Compound  Symmetry  System  Theory  Result
intermetallic Pt2CuAl  P4/mmm, no. 123  (111) slab, top layer Pt2CuAl, then Pt2CuAl  r2SCAN meta-GGA  vertical relaxation of surface copper (negative towards the centre of the slab) 0.09 Å; vertical relaxation of surface platinum (negative towards the centre of the slab) -0.09 Å; vertical relaxation of surface aluminum (negative towards the centre of the slab) 0.03 Å
Mn3Ni  P63/mmc  (10-10) surface, ending in 2 Mn over MnNi  r2SCAN meta-GGA  vertical relaxation of surface manganese (negative towards the centre of the slab) -0.05 Å